{"compound": "F atom elimination from BaF₂ upon gas-phase electron capture to leave the BaF⁻ anion", "method": "PBE0-D3(BJ)//ωB97X-D3(BJ)", "remark": "not checked against measurements", "thermochemical threshold energy at 0 K [eV]": 5.15}
{"compound": "adsorbed SiH₄ on the hydroxylated (1̄11) surface of monoclinic HfO₂, with 2.3 terminal and 2.3 bridging OH groups per nm²", "system": "undissociated, 0.76 molecules/nm²", "method": "r2SCAN+rVV10", "remark": "not checked against measurements", "adsorption energy (negative if bound) [eV]": -0.57}
{"compound": "cubic elemental tantalum", "space_group": "Im3̄m, cubic", "system": "unsupported Ø 0.65 nm nanowire with [100] axial orientation, made, 6 atoms per unit cell, T = 300 K, transport along the wire axis", "method": "r2SCAN meta-GGA", "remark": "not checked against measurements", "ballistic conductance [G₀]": 7.70, "ballistic conductance per cross-sectional area [×10¹⁵ S/m²]": 1.82, "ratio to the bulk's ballistic conductance per area": 1.03, "ratio to the bulk's conductivity (at the same constant relaxation time)": 0.991}
{"compound": "aqueous cleavage of the Si-O bond of Si-OH at a corner of the cube Si8O12, whose other corners bear H (a cluster model of SiO2) by HF2⁻", "system": "3 additional explicit water molecules, 1 M etchant, associative mechanism", "method": "ωB97M-V/SMD//B3LYP-D4", "remark": "this method missed its lab check", "Gibbs energy of the reactant complex relative to the separated reactants (25 °C) [kJ/mol]": 16.4, "Gibbs energy of the intermediate relative to the separated reactants (adduct, 25 °C) [kJ/mol]": 2.3, "Gibbs energy of the second transition state relative to the separated reactants (Si-O breaks, 25 °C) [kJ/mol]": 54.1, "Gibbs energy of the product complex relative to the separated reactants (25 °C) [kJ/mol]": -32.8}
{"compound": "an O vacancy with added H near the interface of orthorhombic Hf0.5Zr0.5O2(100) on amorphous SiO2", "system": "0.7 Å into the orthorhombic Hf0.5Zr0.5O2 from interface 1", "method": "HISS", "remark": "one site in one model; a metastable level in HSE06; the passivant doesn't stay bonded at the defect; includes a wider rearrangement of the stack; its depth differs with its charge; the same calculation in HSE06 missed its lab check", "transition level above valence band of orthorhombic Hf0.5Zr0.5O2 (+3/+2) [eV]": 5.71}
{"compound": "monoclinic ZrO₂(1̄11), hydroxylated (4.5 bridging OH per nm²)", "system": "reaction Hf(MeCp)2Me2 → Hf(MeCp)2Me* + Me* (Hf(MeCp)2Me2 = dimethylbis(methylcyclopentadienyl)hafnium), A = 1.33 nm², P = 10 Pa", "method": "transition-state theory on ωB97M-V//r2SCAN+rVV10", "remark": "r2SCAN+rVV10 missed its lab check on sticking probabilities; with estimated vibrations", "log10 of the rate constant of the reaction from the adsorbed state in s⁻¹ (250 °C)": 5.5}
{"compound": "the gas-phase dissociative electron attachment e⁻ + Zn(OH)(acac) → Zn(acac)⁻ + OH", "system": "acac: acetylacetonato", "method": "r2SCAN-D4//ωB97X-D3(BJ)", "remark": "not checked against measurements", "thermochemical threshold energy at 0 K [eV]": 2.82}
{"compound": "aqueous-phase peracetic acid oxidation of the Ge-Sn bond in a GeH₃-SnH₃ cluster representing GeSn", "system": "one-step oxidation, [etchant] = 1 M, 3 extra explicit H2O", "method": "LC-ωPBE-D3(BJ)/SMD//B3LYP-D4", "remark": "this method missed its lab check; B3LYP-D4 and ωB97M-V disagree, so the saddle may be misplaced", "Gibbs energy barrier at 25 °C (largest rise from the reactants or any minimum reached first) [kJ/mol]": 163.6, "log10 of the Eyring rate per bond in s⁻¹ (25 °C, 1 mol/L of etchant)": -15.9}
{"compound": "a-InGaZnO (In:Ga:Zn = 2:1:1)", "system": "O atom (bonded to 2 In and 2 Zn; 2.68 Å from the defect) at an O vacancy (charge 0; the missing O was bonded to 2 In, 1 Ga and 1 Zn; nearest metals Zn at 1.4 Å, In at 2.3 Å, In at 2.4 Å, Ga at 2.4 Å and Zn at 3.5 Å)", "method": "r2SCAN meta-GGA", "remark": "such values missed their lab check; a learned potential made the glass; it may ionize in a larger cell", "quadrupole coupling C_Q of ¹⁷O [MHz]": 2.00, "field-gradient asymmetry η": 0.13}
{"compound": "the gas-phase reaction PH2(iPr) → PH3 + propene", "method": "CCSD(T)//PBE0-D3(BJ)", "remark": "not checked against measurements", "reaction enthalpy at 298 K [kJ/mol]": 88.7}
{"compound": "GaAs (111)B (clean, 2x2 reconstruction)", "system": "reaction Al(CH3)3(g) → Al(CH3)2* + CH3* (dissociative adsorption) at two atoms of one trimer (bare As and bare As), lateral cell area of 1.66 nm²", "method": "r2SCAN+rVV10", "remark": "not checked against measurements", "adsorption energy before reaction (negative if bound) [eV]": -0.61, "reaction energy (from the separated reactants to the product) [eV]": -0.90}
{"compound": "gas-phase dissociative ionization e⁻ + Pd(allyl)(OH) → Pd(OH)⁺ + allyl + 2 e⁻", "method": "r2SCAN-D4//ωB97X-D3(BJ)", "remark": "not checked against measurements", "thermochemical threshold energy at 0 K [eV]": 11.70}
{"compound": "polar Pca2₁ phase of HfO₂ with 6.25 cat.% Ce", "system": "fully relaxed, single Hf₃₀Ce₂O₆₄ SQS", "method": "GGA-PBEsol", "remark": "not checked against measurements", "mean optical permittivity": 5.32}
{"compound": "amorphous In-Zn-O with In:Zn = 1:3", "system": "O atom (neighbours Zn at 1.91 Å (which has 3 O), Zn at 2.01 Å (4 O), Zn at 2.08 Å (4 O), Zn at 2.11 Å (4 O), Zn at 2.47 Å (5 O)), pristine, quenched model 3, 1 eV broadening, energies calibrated against the measured ZnO peak", "method": "LAK with a full core hole on r2SCAN geometries", "remark": "such values missed their lab check; a learned potential made the glass", "onset of the O K-edge absorption (where the cross-section reaches 0.25 Mb) [eV]": 531.74, "centroid of the O K-edge absorption (over 528 to 548 eV) [eV]": 538.44, "peak energy of the O K-edge absorption (1st of 3 peaks) [eV]": 533.4, "peak energy of the O K-edge absorption (2nd of 3 peaks) [eV]": 543.1, "peak energy of the O K-edge absorption (3rd of 3 peaks) [eV]": 547.2}
{"compound": "reactant complex of the gas-phase abstraction TiCpCl3 + CH3 → TiCpCl2 + CH3Cl", "system": "spin multiplicity 2", "method": "PW6B95-D3(BJ)//ωB97X-D3(BJ)", "remark": "not checked against measurements", "enthalpy at 298 K relative to the separated reactants [kJ/mol]": -6.9}
{"compound": "OH-terminated amorphous SiO₂ (4.1 OH nm⁻²)", "system": "reaction O-[C3H9Si]* + MoCp2H2 → O-MoH(C5H5)2* + [C3H9Si]H (MoCp2H2 = bis(cyclopentadienyl)dihydridomolybdenum) at a full inhibitor layer of (dimethylamino)trimethylsilane (bound by SiMe3(NMe2) + H* → SiC3H9* + C2H7N; 2.8 per nm²), slab cell with a surface area of 1.45 nm²", "method": "optB88-vdW//r2SCAN+rVV10", "remark": "not checked against measurements; a spectator ligand has slipped on or left its metal; one patch of a glass that a learned potential made; the slab has a lower form", "transition-state energy (relative to the separated reactants) [eV]": 2.72, "activation barrier (from the adsorbed state) [eV]": 3.52}
{"compound": "the aqueous oxidation of the Ge-Si bond of GeH2(OH)-SiH3 (a cluster model of SiGe) by peracetic acid", "system": "3 further explicit waters, etchant at 1 mol/L, multistep oxidation", "method": "PBE0-D3(BJ)/SMD//B3LYP-D4", "remark": "this method missed its lab check; ωB97M-V's barriers for Ge and SiGe are far above those from measured etch rates", "Gibbs energy barrier at 25 °C (largest rise from the reactants or any minimum reached first) [kJ/mol]": 73.5, "log10 of the Eyring rate per bond in s⁻¹ (25 °C, 1 mol/L of etchant)": -0.1}
{"compound": "gas-phase dissociation GaMe2(acac)⁻ → GaMe2⁻ + acac", "system": "acac: acetylacetonato", "method": "ωB97M-V//ωB97X-D3(BJ)", "remark": "not checked against measurements", "dissociation energy at 0 K [eV]": 4.03}
{"compound": "wurtzite aluminium nitride", "space_group": "P6₃mc, hexagonal", "system": "Si atom occupying a N lattice site (Si_N), lowest-energy structure taken separately for each charge", "method": "HSE06 hybrid DFT", "remark": "not checked against measurements", "transition level above the valence band top at a hydrostatic volume change of -1.5% (+1/0) [eV]": 2.316, "transition level above the valence band top at a hydrostatic volume change of +1.5% (+1/0) [eV]": 2.251, "transition level above the valence band top at -2% biaxial strain in the (001) plane (+1/0) [eV]": 2.532, "transition level above the valence band top at +2% biaxial strain in the (001) plane (+1/0) [eV]": 2.040, "transition level above the valence band top at -1% strain under uniaxial stress along [100] in the most favourable orientation (+1/0) [eV]": 2.293, "transition level above the valence band top at +1% strain under uniaxial stress along [100] in the most favourable orientation (+1/0) [eV]": 2.265}
{"compound": "formation of the InBr₃⁻ product ion from gas-phase InBr₃(C₂H₄)⁻ by C₂H₄ loss", "method": "ωB97M-V//ωB97X-D3(BJ)", "remark": "not checked against measurements", "dissociation energy at 0 K [eV]": 0.07}
{"compound": "gas-phase dissociative ionization e⁻ + InMe(NMe2)2 → InMe(NMe2)⁺ + NMe2 + 2 e⁻", "method": "r2SCAN-D4//ωB97X-D3(BJ)", "remark": "not checked against measurements", "thermochemical threshold energy at 0 K [eV]": 8.35}
{"compound": "Al(CH₃CH(CH₂)CH₃)Cl₂* → Al(CH₃CH(CH₂)CH₃)Cl* + Cl* on the Al-terminated Al₃Ti(110) surface", "method": "RPBE//rev-vdW-DF2", "remark": "this method puts whole depositions too far uphill", "reaction energy (each species adsorbed separately) [eV]": 0.06}
{"compound": "RhCl₃ adsorbed on Si-terminated MnP-type RhSi(011) (axes b < a < c)", "method": "detailed balance with unit sticking on optB88-vdW//rev-vdW-DF2", "remark": "the same calculation in rev-vdW-DF2 missed its lab check on binding energies; some starts fell apart, so it may be short-lived", "log10 of the desorption rate constant in s⁻¹ (200 °C)": -32.4, "log10 of the desorption rate constant in s⁻¹ (300 °C)": -23.7, "log10 of the desorption rate constant in s⁻¹ (400 °C)": -17.5}
{"compound": "Σ = 25 (534) symmetric tilt boundary with a [112̄] tilt axis in fcc Ir", "method": "r2SCAN meta-GGA", "remark": "not checked against measurements", "work of separation [J/m²]": 4.15}
{"compound": "zinc-blende SiGe", "space_group": "F4̄3m, cubic", "system": "B at an interstitial site (Bᵢ), an ordered alloy, charge -1, Cs symmetry, atom: the defect's B, with 3 Si and 1 Ge as neighbours", "method": "r2SCAN meta-GGA", "remark": "the defect has a further local mode, which wasn't calculated; may depend on the cell's size and k-points", "on-site force constant (stiffest axis, with all other atoms held) [eV/Å²]": 16.3, "on-site force constant (middle axis, with all other atoms held) [eV/Å²]": 14.6, "on-site force constant (softest axis, with all other atoms held) [eV/Å²]": 9.37}
{"compound": "isolated neutral F–Ta atom pair", "system": "lowest electronic state found, classical scattering, repulsive part of the potential, F projectile on a stationary Ta target, lab-frame energy", "method": "scalar-relativistic r2SCAN", "remark": "not checked against measurements", "nuclear stopping cross section (at 110 eV) [eV Å²]": 54.9, "nuclear stopping cross section (at 331 eV) [eV Å²]": 103, "nuclear stopping cross section (at 1105 eV) [eV Å²]": 183, "nuclear stopping cross section (at 3315 eV) [eV Å²]": 271}
{"compound": "Cu_3 cluster on monolayer WS₂", "system": "non-reacted adsorption configuration", "method": "r2SCAN+rVV10", "remark": "this method missed its lab check; the program warned about an electronic state", "energy of the heaped or upright form less the flat-lying form [eV]": -0.15}
{"compound": "gas-phase dissociation Ga(CH2tBu)Cl2 → GaCl2 + CH2tBu", "method": "PBE0-D3(BJ)//ωB97X-D3(BJ)", "remark": "not checked against measurements", "bond dissociation energy at 0 K [eV]": 3.04}
{"compound": "wurtzite zinc monoxide", "space_group": "P6₃mc, hexagonal", "system": "H at an interstitial site adjacent to a Li atom occupying a Zn lattice site (Hᵢ–Li_Zn), charge 0, C3v symmetry, local vibrational mode: the highest of 5, mainly a stretch of O-H", "method": "r2SCAN meta-GGA", "harmonic wavenumber [cm-1]": 3738, "harmonic wavenumber (D in place of the defect's H) [cm-1]": 2717, "harmonic wavenumber (¹⁸O in place of ¹⁶O at an O 0.97 Å from the defect's H) [cm-1]": 3726}
{"compound": "Mg-Si co-doped wurtzite AlN with 8.33% Mg and 8.33% Si on the cation sites", "system": "(0001) thin film under +1% biaxial strain, one quasirandom Al₄₀Mg₄Si₄N₄₈ supercell", "method": "r2SCAN meta-GGA", "remark": "not checked against measurements", "lattice constant a [Å]": 3.144, "lattice constant c [Å]": 4.961}
{"compound": "[In(HO₂)(H₂O)₅]2+ cation in aqueous media", "system": "octahedral, singlet, ligand bound by 1 O, protonated at O; ligand, in any protonation state: peroxide", "method": "B3LYP-D4/C-PCM with 12 explicit outer waters", "mean bond length from In to the ligand's O [Å]": 2.126, "mean bond length from In to water [Å]": 2.221, "number of hydrogen bonds donated to the outer waters": 10, "number of hydrogen bonds accepted from the outer waters": 3}
{"compound": "the reaction CCHCHCHO* + O* → CCHCHCO* + OH* on Ru(10-11)", "method": "RPBE//rev-vdW-DF2", "activation barrier from the separately adsorbed reactants [eV]": 1.55}